Computed values

Formula & Space group & System & Theory & Result \\
\hline
zirconium triselenide & P2₁/m & two-dimensional structure, 1 layer & rev-vdW-DF2 & formation energy -1.0 eV per atom \\
TiNi₄Au & F4̄3m & neutral V_Au, 24-atom cell & GGA-PBEsol & density of states within about 0.4 eV of the Fermi level 0.869 states/eV per atom \\
Zr3PtNi2Zn3 & P-62m & (10-10) surface, 18.0 Å film & r2SCAN+rVV10 & density of states within about 0.2 eV of the Fermi level 0.706 states/eV per atom \\
V₄ZnGeC₂(112̄0) & P6̄m2 & 7.3 Å film & DFT-LDA & density of states within about 0.2 eV of the Fermi level 0.867 states/eV per atom \\
Sr₂NiCu & R3m & - & r²SCAN & density of states within about 0.2 eV of the Fermi level 0.743 states/eV per atom; mean Fermi velocity 4.024 10⁵ m/s \\
Ta₄MoSe₁₀ & Cm & neutral V_Se (site 1 of 10), 45-atom cell & rev-vdW-DF2 & density of states within about 0.4 eV of the Fermi level 0.484 states/eV per atom \\
AgBO2 & C2/c & (001) surface, 7.6 Å film & HSE12 & electron affinity 3.4 eV \\
Sc4AgZn & P4/mmm & (110) surface, 4.6 Å film & HSE & density of states within about 0.2 eV of the Fermi level 0.722 states/eV per atom \\
Ba4Ag2N & - & (010) film, about 12 Å thick (on the ordered crystal's own axes), with Sr for the outermost Ba & GGA-PBEsol & mean distance to the nearest neighbour 2.678 Å; height between the outermost atoms 10.86 Å; distance from a replaced site to the nearest atom of the rest of the film 2.320 Å \\
Y₃PdIn₂Al₃ & P31m & - & GGA-PBEsol & density of states within about 0.4 eV of the Fermi level 0.336 states/eV per atom \\
magnesium cyanamide & I4̄2d & - & HSE & calculated band gap 5.4 eV \\
V₄N₃(100) & I4/mmm & 10.1 Å film & vdW-DF3-opt1 & density of states within about 0.2 eV of the Fermi level 0.721 states/eV per atom \\